{"compound": "α-cristobalite SiO2(101) surface with 4.9 single silanol groups per nm²", "system": "C atom (in C9H22N3, which has no bond to the surface; bonded to 3 H and C; one of 4 alike) of reacted N,N'-diisopropyl-N'',N''-dimethylguanidine (turned into C9H22N3 (with H from the slab, with no bond to the surface)), adsorbed at a surface density of 0.61 × 10¹⁴ per cm²", "method": "r²SCAN ΔSCF on r²SCAN+rVV10 geometries", "remark": "not checked against measurements; other products may be lower", "core-level C 1s binding-energy shift (relative to C bonded to 3 H and C in gaseous Hguan, 1.52 Å from its heavy neighbour) [eV]": 0.96, "initial-state part of the C 1s shift (relative to C bonded to 3 H and C in gaseous Hguan, 1.52 Å from its heavy neighbour) [eV]": 1.50, "final-state (screening) part of the C 1s shift (relative to C bonded to 3 H and C in gaseous Hguan, 1.52 Å from its heavy neighbour) [eV]": -0.54}
{"compound": "removal of OH from gaseous NbO(OH)3 to leave NbO(OH)2", "method": "CCSD(T)//ωB97X-D3(BJ)", "remark": "not checked against measurements", "bond dissociation energy at 0 K [eV]": 5.12}
{"compound": "polar orthorhombic (Pca21) ZrO2 with Nd on 6.25% of the cation sites and compensating vacancies on 1.56% of the O sites", "system": "stress-free, one quasi-random Zr30Nd2O63 cell", "method": "r²SCAN+rVV10", "density [g/cm³]": 6.073, "effective polar phonon frequency [cm-1]": 294}
{"compound": "amorphous HfO2 with 6.7 OH groups/nm²", "system": "C atom (in C3H7Cl2Si; bonded to 2 H, C and Si) of reacted Si(nPr)Cl3 (split into C3H7Cl2Si (on O) and Cl (on Hf)), adsorbed at a surface density of 0.84 × 10¹⁴ per cm²", "method": "HSE06 ΔSCF on r²SCAN+rVV10 geometries", "remark": "its lab check passed, but had no case like this; one small patch, and a learned potential made the glass; other products may be lower", "core-level C 1s binding energy (from the vacuum level of the adsorbate-free surface, calibrated to one measured line) [eV]": 288.99}
{"compound": "germanium", "space_group": "No. 227", "system": "knocked-on germanium atom, PKA coordinated by 4 Ge, 144-atom supercell, 0 K, recoil direction [-1 0.19 0], 47° from the direction to a bonded neighbor, impact parameter 1.5 Å with the Ge atom 4.5 Å ahead", "method": "r²SCAN molecular dynamics", "greatest kinetic energy of any other atom (after a recoil of 6.91 eV) [eV]": 1.1, "greatest kinetic energy of any other atom (after a recoil of 8.29 eV) [eV]": 1.8, "greatest kinetic energy of any other atom (after a recoil of 9.95 eV) [eV]": 1.3, "greatest kinetic energy of any other atom (after a recoil of 11.9 eV) [eV]": 1.5, "greatest kinetic energy of any other atom (after a recoil of 14.3 eV) [eV]": 1.6, "greatest kinetic energy of any other atom (after a recoil of 17.2 eV) [eV]": 2.4}
{"compound": "β-Ga2O3", "space_group": "C2/m", "system": "B on Ga's site, on the 4i site with 4 O neighbours at a mean 1.85 Å", "method": "r2SCAN meta-GGA", "distance from the B atom to its nearest neighbour, O (charge +1) [Å]": 1.48, "displacement of the B atom from the lattice site (charge +1) [Å]": 0.18, "distance from the B atom to its nearest neighbour, O (charge 0) [Å]": 1.39, "displacement of the B atom from the lattice site (charge 0) [Å]": 0.52}
{"compound": "the reaction TiCpNCl2* → TiCpCl2* + N* on N/Ti-terminated TiN(100)", "method": "optB88-vdW//rev-vdW-DF2", "remark": "the same calculation in rev-vdW-DF2 missed its lab check; DFT didn't follow the whole path", "activation barrier from the adsorbed reactant [eV]": 2.04}
{"compound": "a-InGaZnO4 (cooling rate 3 K/ps)", "system": "Zn atom (bonded to 3 O; to 4 O without the defect; 2.18 Å from the defect) at an O vacancy (charge 0; the missing O was bonded to 1 In, 1 Ga and 2 Zn; nearest metals In at 1.5 Å, Ga at 1.8 Å, Zn at 2.2 Å, Zn at 2.7 Å and Ga at 3.5 Å)", "method": "HSE06 on r²SCAN geometries", "remark": "such values missed their lab check; a learned potential made the glass; includes a lasting rearrangement of the glass", "quadrupole coupling C_Q of ⁶⁷Zn [MHz]": -36.5}
{"compound": "one Rh atom filling a single Ni vacancy 1.7 Å beneath the Ni/Si-terminated (111) facet of NiSi", "system": "lattice parameters b < a < c", "method": "BEEF-vdW on rescaled rev-vdW-DF2 geometries", "remark": "the same calculation in rev-vdW-DF2 missed its lab check on pure metals", "substitution energy (Rh taken from solid Rh, Ni returned to ferromagnetic solid Ni) [eV]": -0.48, "segregation energy (from the like site 4.0 Å deep, negative if this site is favored) [eV]": -0.01}
{"compound": "RhF2* → RhF* + F* on Rh(111)", "method": "optB88-vdW//rev-vdW-DF2", "remark": "the same calculation in rev-vdW-DF2 missed its lab check; no saddle, as the path falls straight to the products", "energy of the proposed path's top above the adsorbed reactant [eV]": 0.46}
{"compound": "an O vacancy near the interface of amorphous SiO2 on amorphous InGaZnO4 (model 2)", "system": "5.4 Å into the amorphous SiO2 from interface 1, total charge 0, reaction: Si-Si + a free H atom → Si• + H-Si, or a bridge of H", "method": "HSE06 hybrid DFT", "remark": "one path at one site in one model; a doubtful saddle; no saddle lies above both ends; not checked against measurements", "reverse barrier [eV]": 1.07}
{"compound": "wurtzite AlN", "space_group": "P63mc", "system": "vacancy on N's site, charge +3, no free-carrier scattering, 1e20 defects/cm³, averaged over directions", "method": "r²SCAN + T-matrix and Boltzmann transport", "remark": "this method missed its lab check on dopants that give free carriers; the defect's scattering is probably a little low; a lower structure may have been missed; this charge state may not be the stable one", "lattice thermal conductivity at 200 K [W/(m K)]": 208, "lattice thermal conductivity at 400 K [W/(m K)]": 110, "lattice thermal conductivity at 600 K [W/(m K)]": 78.3}
{"compound": "amorphous In-Zn-O with In:Zn = 1:2", "system": "Zn atom (bonded to 4 O at 1.92 to 2.03 Å), non-defective cell, melt-quench realization 2", "method": "r2SCAN meta-GGA", "remark": "such values missed their lab check; a learned potential made the glass; the sign means little, as η is near 1", "quadrupole coupling C_Q of ⁶⁷Zn [MHz]": 12.7, "field-gradient asymmetry η": 0.96}
{"compound": "a-MoO3 with 4.1 OH/nm² (Mo native oxide model)", "system": "MoO2Cl2 adsorbed on a full inhibitor layer of butylphosphonic acid (bound by BuPO3H2 + OH* → PC4H10O3* + H2O; 3.4 per nm²), less one molecule per cell,, surface cell area 1.46 nm²", "method": "r²SCAN+rVV10", "remark": "not checked against measurements; one patch of a glass that a learned potential made; the reference layer relaxed to a lower form", "molecular adsorption energy (negative if bound) [eV]": -0.68}
{"compound": "[Ga(C5H7O2)(H2O)4]²⁺ complex in water", "system": "octahedral, singlet, ligand bound by 2 carbonyl O; ligand, in any protonation state: acetylacetonate", "method": "ωB97M-V/SMD//B3LYP-D4 with no outer waters", "HOMO energy [eV]": -9.425, "LUMO energy (may be a diffuse state) [eV]": 0.196, "continuum solvation energy [kJ/mol]": -865.9, "dipole moment (about the center of mass) [D]": 9.59}
{"compound": "2H-tungsten disulfide", "system": "interstitial H (H_{i})", "method": "r²SCAN+rVV10", "Bader charge of the H atom (defect charge +1) [e]": 0.15, "Bader charge of the H atom (defect charge 0) [e]": 0.03, "Bader charge of the H atom (defect charge -1) [e]": -0.07}
{"compound": "gaseous In(vinyl)3", "system": "name: trivinylindium", "method": "ωB97M-V//ωB97X-D3(BJ)", "In 5p share of the extra electron's orbital in the relaxed anion [%]": 53, "C 2p share of the extra electron's orbital in the relaxed anion [%]": 18, "In 5s share of the extra electron's orbital in the relaxed anion [%]": 18, "share of the extra electron's orbital in the relaxed anion that lies outside the free atoms' occupied shells [%]": 6, "root-mean-square radius of the extra electron's orbital in the relaxed anion [Å]": 2.3}
{"compound": "elementary step CH2NH2* + * → CH2* + NH2* on Ru(10-15)", "method": "harmonic transition-state theory on rev-vdW-DF2", "remark": "this method missed its lab check on barriers", "log10 of the forward rate constant in s⁻¹ (200 °C)": 2.9, "log10 of the forward rate constant in s⁻¹ (300 °C)": 4.8, "log10 of the forward rate constant in s⁻¹ (400 °C)": 6.1, "log10 of the backward rate constant in s⁻¹ (300 °C, per site at unit coverages)": -2.0}
{"compound": "reaction Hf(N(CH3)2)3(NH2)* → Hf(N(CH3)2)2(NH2)* + N(CH3)2* on Hf/N-terminated HfN(100)", "method": "rev-vdW-DF2", "remark": "this method missed its lab check", "activation barrier from the adsorbed reactant [eV]": 1.23}
{"compound": "H-terminated Si(001)-2×1 (except at the reaction site)", "system": "reaction SnH3* + H* → SnH2* + H2(g) (elimination from an adsorbed fragment; the group's H leaves with the other site's H) at the two atoms of one dimer (Ge-SnH3 and Ge-H), cell area 2.36 nm²", "method": "r²SCAN+rVV10", "remark": "its k-points omit Γ, so the gap may be too wide; the path's product lies well above the lowest", "calculated gap of the thin slab with its surface states (after the step, with any gaseous product gone) [eV]": 0.73}
{"compound": "amorphous In-Ga-Zn-O (In:Ga:Zn = 1:2:1)", "system": "O vacancy holding one H (charge -1; with two electrons trapped on metals)", "method": "r2SCAN meta-GGA", "remark": "not checked against measurements; a learned potential made the glass; without the cell's charged background, about 0.2 eV higher per unit of positive charge; with the core hole its sign may differ; some sites may ionize in a larger cell; some sites aren't minima in HSE06; some sites include a lasting rearrangement of the glass; most sites are probably less stable than at charge +1", "initial-state O 1s binding-energy shift (averaged over the O within 4 Å of the defect, relative to the same atoms without it, mean over 12 sites) [eV]": -0.04, "initial-state O 1s binding-energy shift (averaged over the O within 4 Å of the defect, relative to the same atoms without it, lowest of 12 sites) [eV]": -0.16, "initial-state O 1s binding-energy shift (averaged over the O within 4 Å of the defect, relative to the same atoms without it, highest of 12 sites) [eV]": 0.08}
{"compound": "zinc-blende gallium arsenide", "system": "Si–Si defect pair (Si_{As}–Si_{Ga}), 0 charge state, C_3v configuration", "method": "PBEsol at r²SCAN's lattice", "bond length Si-Si (at the defect, 64-site cell, one k-point) [Å]": 2.350}
{"compound": "PO/PtSi(011), Si-terminated, axes b < a < c", "method": "rev-vdW-DF2", "shortest bond from adsorbate O to surface Si [Å]": 1.69, "shortest bond from adsorbate P to surface Si [Å]": 2.35, "shortest bond from adsorbate P to surface Pt [Å]": 2.49, "O-P bond length within the adsorbate [Å]": 1.70}
{"compound": "wurtzite ZnO", "space_group": "P63mc", "system": "vacancy of Zn next to interstitial H, charge +1, spin 1, about Cs symmetry, nucleus: Zn with 4 O at 1.94 to 2.01 Å, 2.01 Å from the atom with the most spin, mean of 2 alike, the lower in isotropic coupling's size of 2 such", "method": "PBEsol on HSE06 geometries", "quadrupole coupling eQVzz/h of ⁶⁷Zn [MHz]": 10.9, "net spin on the atom (in its Voronoi cell) [electrons]": 0.017}
{"compound": "B(SiCl3)Cl⁻ formation by electron attachment to gas-phase B(SiCl3)Cl2 with loss of a neutral chlorine atom", "method": "PBE0-D3(BJ)//ωB97X-D3(BJ)", "remark": "not checked against measurements; a ground state's spin is unsure", "thermochemical threshold energy at 0 K [eV]": 3.12}
{"compound": "isolated Ir⁰–Au⁰ atom pair", "system": "lowest electronic state found, unrestricted calculation", "method": "scalar-relativistic r²SCAN", "net number of unpaired spins (1.2 Å apart)": 2, "net number of unpaired spins (1.3 Å apart)": 2, "net number of unpaired spins (1.4 Å apart)": 2, "net number of unpaired spins (1.5 Å apart)": 2, "net number of unpaired spins (1.6 Å apart)": 2, "net number of unpaired spins (1.8 Å apart)": 2}
{"compound": "oxygen vacancy in amorphous indium–zinc oxide (In:Zn atomic ratio 5:1)", "system": "site-averaged", "method": "DD-PBE0 + transition-state theory with r²SCAN prefactors", "remark": "a learned potential made the glass; not checked against measurements", "log10 of the lowest-barrier hop's rate per second (charge +2, the vacancy moves, at 100 °C)": 5.4, "log10 of the lowest-barrier hop's rate per second (charge +2, the vacancy moves, at 250 °C)": 7.5, "log10 of the lowest-barrier hop's rate per second (charge +2, the vacancy moves, at 400 °C)": 8.7}
{"compound": "hydroxylated α-Al2O3(0001), with 15.3 bridging OH per nm²", "system": "band of the O-H stretch of OH bonded to two Al (5 modes per cell) at the reacting site after the step O-H* + HfI4 → O-HfI3* + HI, 1.4 nm² cell", "method": "r²SCAN+rVV10", "remark": "not checked against measurements; the product may have lower forms", "infrared intensity (per cell, field normal to the surface) [km/mol]": 200}
{"compound": "S solute at the Σ7(321)[-111] STGB of fcc Ir", "system": "areal solute density 1/0.83 nm⁻²", "method": "DFT (PBEsol)", "remark": "only its sign in r2SCAN was checked against measurements", "Rice-Wang change in the work of separation per solute atom (negative if embrittling) (solute left where the cleavage finds it) [eV]": -1.62}
{"compound": "gas-phase reaction SiH3(NSi2H6) → SiH(NSi2H6) + H2", "system": "NSi2H6: disilylamido", "method": "ωB97M(2)//PBE0-D3(BJ)", "remark": "the same calculation in ωB97M-V missed its lab check", "activation enthalpy at 298 K (one step) [kJ/mol]": 264.4}
{"compound": "CH3/Mo(110)", "system": "supercell area of 1.12 nm²", "method": "RPBE//rev-vdW-DF2", "mean adsorption energy per adsorbate (negative if bound) (10.7 per nm²) [eV]": -1.25}
{"compound": "O vacancy near the nitrided SiO2/4H-SiC interface (polar faces)", "system": "0.4 Å into the amorphous SiO2 from interface 1, the Si face, (0001), of 4H-SiC against nitrided SiO2, total charge 0, reaction: Si-Si + H2 → Si-H + H-Si", "method": "r²SCAN+rVV10", "remark": "one path at one site in one model; may include a change elsewhere in the stack; not checked against measurements", "forward barrier [eV]": 1.83, "reverse barrier [eV]": 2.17, "reaction energy (final less initial state) [eV]": -0.34}